Calculated properties

r2SCAN meta-GGA run on hexagonal Ti4ZnC2S (P-6m2, hexagonal) finished: free-carrier plasma frequency = 3.32 eV, r.m.s. Fermi speed = 4.02 ×10⁵ m/s, ρ_0 × λ = 18.9 ×10⁻¹⁶ Ω m², ω_p,min = 1.53 eV, ω_p,max = 3.92 eV, best-axis ρλ = 13.9 ×10⁻¹⁶ Ω m²
r2SCAN meta-GGA run on tetragonal Fe3Ir2Pd (P4/mmm, tetragonal) finished: free-carrier plasma frequency = 3.84 eV, r.m.s. Fermi speed = 3.68 ×10⁵ m/s, ρ_0 × λ = 13.3 ×10⁻¹⁶ Ω m², ω_p,min = 3.28 eV, ω_p,max = 4.78 eV, best-axis ρλ = 7.65 ×10⁻¹⁶ Ω m²